Task: estimate the HSE result for the (11-20) surface of SrPdNiZn (R3m) (4.3 Å film).
Answer: N(E) within ~0.2 eV of E_F 0.417 states/eV per atom

Task: estimate the r2SCAN+SOC result for the (100) surface of TiTa (Cmmm) (6.9 Å film) (remark: doubtful: the cells may differ in a second way, such as a distortion that only some of them made, so their differences needn't come from the stated change).
Answer: N(E) within ~0.2 eV of E_F 1.885 states/eV per atom

Q: What does BEEF-vdW give for the (0 1 0) surface of Ta2Nb3Ru (No. 65) (13.6 Å thin film)?
A: The N(E) within ~0.2 eV of E_F is 0.875 states/eV per atom.

Task: estimate the HSE result for the (0001) surface of CrPd3Cu3 (No. 176) (11.0 Å thin film) (remark: not the ground state; doubtful: the cells may be in different spin or electronic states, so their differences needn't come from the stated change).
Answer: N(E) within ~0.2 eV of E_F 0.255 states/eV per atom, electron spin polarization in an energy window around E_F 34.53 % and maximum spin magnetic moment on a single atom 3.741 Bohr magnetons

Task: estimate the DFT-LDA result for the (11-20) surface of Co2BiO6 (No. 162) (7.3 Å thin film).
Answer: N(E) within ~0.2 eV of E_F 0.610 states/eV per atom, electron spin polarization in an energy window around E_F 4.64 % and maximum spin magnetic moment on a single atom 1.744 Bohr magnetons

Q: What does GGA-PBEsol give for the (10-10) surface of CoAg2Cu3 (No. 164) (9.2 Å thin film)?
A: The N(E) within ~0.2 eV of E_F is 0.590 states/eV per atom, the electron spin polarization in an energy window around E_F is -47.52 % and the maximum spin magnetic moment on a single atom is 1.677 Bohr magnetons.

Task: estimate the GGA-PBEsol result for tetragonal iron disilicide.
Answer: N(E) within ~0.2 eV of E_F 0.398 states/eV per atom and avg. Fermi velocity v_F 2.360 10⁵ m/s

Task: estimate the GGA-PBEsol result for the (0 1 0) surface of Ca7Pd2Au2 (No. 44) (22.9 Å thin film).
Answer: N(E) within ~0.2 eV of E_F 0.540 states/eV per atom